Simulation summary

ZnTa2O6 in C2, No. 5 by HLE16 => mean clamped-ion dielectric constant 4.040, polarization-averaged long-wavelength refractive index 2.010
Ba2Mg2TeSe3 in Pm, No. 6 by DFT-PBEsol => mean clamped-ion dielectric constant 6.946, polarization-averaged long-wavelength refractive index 2.635
Na2HfBr2I4 in C2/m, No. 12 by DFT-PBEsol => mean clamped-ion dielectric constant 4.129, polarization-averaged long-wavelength refractive index 2.032
BiNbO4 in P2/c, No. 13 by DFT-PBEsol => mean clamped-ion dielectric constant 6.995, polarization-averaged long-wavelength refractive index 2.645
ordered Ga0.75In0.25N in R3m, No. 160 by DFT-PBEsol (remark: doubtful) => mean clamped-ion dielectric constant 7.171, polarization-averaged long-wavelength refractive index 2.678
Sr2CaI6 in P-62m, No. 189 by r2SCAN+D3(BJ)-ATM => mean clamped-ion dielectric constant 4.403, polarization-averaged long-wavelength refractive index 2.098, n_e − n_o -0.032
Ba2Sr2CaO5 in Cm, No. 8 by DFT-PBEsol => mean clamped-ion dielectric constant 4.094, polarization-averaged long-wavelength refractive index 2.023
K2HSI in P21/m, No. 11 by DFT-PBEsol => mean clamped-ion dielectric constant 2.976, polarization-averaged long-wavelength refractive index 1.725
K2Sb2STe2Se in P1, No. 1 by DFT-PBEsol (remark: doubtful) => mean clamped-ion dielectric constant 9.130, polarization-averaged long-wavelength refractive index 3.022
Cs3RbAu2P2 in Pm, No. 6, under biaxial strain of +3% in the (001) plane, other dimensions fixed by DFT (r2SCAN) (remark: doubtful) => mean clamped-ion dielectric constant 6.052, polarization-averaged long-wavelength refractive index 2.460
K3Sc3Se2STe3 in Cm, No. 8, ε_[100] = +1.6%, uniaxial by DFT-PBEsol (remark: doubtful) => mean clamped-ion dielectric constant 7.910, polarization-averaged long-wavelength refractive index 2.812
K3H3Br2ClI3 in P1, No. 1 by DFT-PBEsol => mean clamped-ion dielectric constant 2.754, polarization-averaged long-wavelength refractive index 1.659
Na6Al2AsP3 in Cm by DFT (r2SCAN) => mean clamped-ion dielectric constant 5.866, polarization-averaged long-wavelength refractive index 2.422
Zn3TeS2 in I212121, No. 24, biaxial ε_∥ = +2%, (001) plane by DFT-PBEsol (remark: doubtful) => mean clamped-ion dielectric constant 10.11, polarization-averaged long-wavelength refractive index 3.180
Ba2Sr4ZrO8 in I4/mmm, No. 139 by SOGGA => mean clamped-ion dielectric constant 3.826, polarization-averaged long-wavelength refractive index 1.956, n_e − n_o -0.002
MgAl2S4 in P-42m, No. 111 by AM05 => mean clamped-ion dielectric constant 4.523, polarization-averaged long-wavelength refractive index 2.127, n_e − n_o -0.088